Simulation summary

compound	symmetry	case	functional	remark	result
cubic ScAl	Pm$\bar{3}$m	Cl$_\text{i}$ center, most favorable position, Cl surrounded by 2 Al and 4 Sc atoms	r2SCAN	-	energy quantum of the softest of the three localised chlorine vibrations with the host held fixed 36 meV; second-lowest of the three local vibrational mode energies of Cl (host atoms fixed) 38 meV; vibrational quantum hν of Cl in a rigid host (stiffest of three modes) 38 meV
dissociation step *Al(CH$_{2}$CHCH$_{2}$)(C$_{2}$H$_{5}$)$_{2}$ → *Al(CH$_{2}$CHCH$_{2}$)(C$_{2}$H$_{5}$) + *C$_{2}$H$_{5}$ on the (110) facet of NiAl terminated by both Al and Ni	-	-	RPBE//rev-vdW-DF2	-	transition-state energy referenced to the vapor-phase reactant 0.54 eV
gas-phase reaction Zr(NH2)3(NMe2) → Zr(NH2)3 + NMe2	-	-	ωB97M-V//PBE0-D3(BJ)	not checked against measurements	enthalpy of bond dissociation at 298 K 361.7 kJ/mol; Δ$_{r}$G (298 K, 1 bar) 311 kJ/mol; Δ$_{r}$G (500 K, 1 bar) 275 kJ/mol; Δ$_{r}$G (700 K, 1 bar) 240 kJ/mol
amorphous form of InGaZnO$_{4}$	-	Zn atom (bonded to 4 O; 3.62 Å from the defect) at an O vacancy (charge 0; the missing O was bonded to 2 Ga and 2 Zn; nearest metals Ga at 1.4 Å, Zn at 1.6 Å, Zn at 2.3 Å, Ga at 2.4 Å and Zn at 3.5 Å)	HSE06 on r2SCAN geometries	such values missed their lab check; a learned potential made the glass	⁶⁷Zn quadrupolar coupling constant C_Q 17.1 MHz
P–Ni pair (neutral atoms, isolated)	-	lowest-lying state found, central collision (b = 0), energy in the centre-of-mass frame	scalar-relativistic r2SCAN	not checked against measurements	apsis of the collision at 1000 eV 0.4657 Å; apsis of the collision at 3000 eV 0.3116 Å
gas-phase dissociation [(GaI3)2]⁻ (rearranged) → GaI3⁻ + GaI3	-	-	ωB97M-V//ωB97X-D3(BJ)	not checked against measurements	dissociation energy D_0 1.29 eV
dissociative attachment process e + MoO$_{2}$(NH$_{2}$) → O + MoO(NH$_{2}$)⁻ in the gas phase	-	-	B2GP-PLYP-D3(BJ)//ωB97X-D3(BJ)	not checked against measurements; spin-contaminated	thermochemical onset at 0 K 5.98 eV
bixbyite In$_{2}$O$_{3}$	Ia$\bar{3}$	V$_\text{In}$-F$_\text{O}$ pair, charge -1, spin 1/2, on the In site with 6 O at a mean 2.19 Å, about C1 symmetry, nucleus: F with 3 In at 2.21 to 2.31 Å, part of the defect, 4.61 Å from the atom with the most spin	PBEsol on HSE06 geometries	this charge is never the stable one	net unpaired spin inside the atomic Voronoi polyhedron 0.000 electrons
single Cu adatom on the Ru(0001) surface whose outermost layer is one-quarter Mg	-	-	r2SCAN+rVV10	this method missed its lab check on metal adatoms; the slab's magnetism may be an artefact; the added element's arrangement is assumed	E$_{ad}$, free-atom reference (negative for exothermic adsorption) -3.778 eV
surface reaction CHNH$_{2}$* → CHNH* + H* on the Si-terminated MnP-type RhSi(011) surface (axes b < a < c)	-	-	r2SCAN+rVV10//rev-vdW-DF2	the same calculation in rev-vdW-DF2 missed its lab check; the barrier may be too low, as DFT didn't follow the whole path	forward activation barrier from the adsorbed reactant 0.80 eV
gas-phase reaction [V(OEt)4]2 → 2 V(OEt)4	-	-	ωB97M-V//PBE0-D3(BJ)	not checked against measurements; a ground state's spin is unsure	dissociation enthalpy (T = 298 K) 122.5 kJ/mol; Δ$_{r}$G (298 K, 1 bar) 46 kJ/mol; Δ$_{r}$G (500 K, 1 bar) -4 kJ/mol; Δ$_{r}$G (700 K, 1 bar) -52 kJ/mol
amorphous oxide with a metal composition of In:Ga:Zn = 4:2:3	-	O atom (bonded to 2 In and 2 Zn; to 2 In and 1 Zn without the defect; 3.38 Å from the defect) at an O vacancy (charge +2; the missing O was bonded to 2 In, 1 Ga and 1 Zn; nearest metals In at 2.0 Å, Zn at 2.3 Å, Ga at 2.3 Å, In at 2.7 Å and In at 3.4 Å)	HSE06 on r2SCAN geometries	such values missed their lab check; a learned potential made the glass; the structure isn't a minimum in HSE06	¹⁷O QCC (C_Q) 2.87 MHz
bare (10$\bar{1}$0) surface of wurtzite ZnO	-	etch step CH2F2(g) → CH2F (on 1 O and 1 Zn) + F (on 1 Zn) (CH2F2 breaking its C-F bond), 1.34 nm² surface cell	r2SCAN+rVV10	-	pre-reaction highest occupied energy level of the slab with respect to vacuum -5.91 eV; E$_{LUMO}$ (slab, before reaction, vs. vacuum) -4.68 eV; out-of-plane dipole change per cell at the transition state (relative to the surface before reaction, positive outwards) -0.13 e Å
cubic diamond (C)	-	Ge$_\text{C}$ center, charge state q = 0	PBEsol	-	on-site IFC of Ge (isotropic) 51.7 eV/Å²
non-crystalline In-Zn oxide of metal composition In:Zn = 1:3	-	O atom (bonded to 1 In and 3 Zn; 3.90 Å from the defect) at interstitial H (charge -1; as a hydroxyl; nearest metals In at 2.3 Å, Zn at 2.4 Å, Zn at 2.6 Å, In at 2.7 Å and Zn at 2.7 Å)	r2SCAN	such values missed their lab check; a learned potential made the glass; it may ionize in a larger cell; metals trap two of the electrons, and in HSE06 such forms are almost never as stable as charge +1	¹⁷O QCC (C_Q) -1.07 MHz; η$_{Q}$ 0.48
*Al(C$_{2}$H$_{5}$) → *Al + *C$_{2}$H$_{5}$ on CoAl(110), Al/Co-terminated	-	-	rev-vdW-DF2	this method missed its lab check	forward activation barrier from the adsorbed reactant 1.26 eV